{"compound": "Ga2CrAlO6", "space_group": "R3, no. 146", "method": "SevenNet-l3i5 (machine-learned potential)", "shear modulus (Hill average) [GPa]": 95.88, "Young's modulus (Hill average) [GPa]": 248.6, "elastic constant C11 [GPa]": 355.5, "elastic constant C12 [GPa]": 157.0, "elastic constant C13 [GPa]": 122.4, "elastic constant C33 [GPa]": 322.4}
{"compound": "Mg4La2NiAu", "space_group": "Amm2, no. 38", "method": "MACE-MPA-0 (machine-learned potential)", "shear modulus (Hill average) [GPa]": 22.44, "Young's modulus (Hill average) [GPa]": 58.93, "Poisson's ratio (Hill average)": 0.313, "longitudinal speed of sound in a polycrystal [km/s]": 3.869, "transverse speed of sound in a polycrystal [km/s]": 2.019, "elastic Debye temperature [K]": 233.9}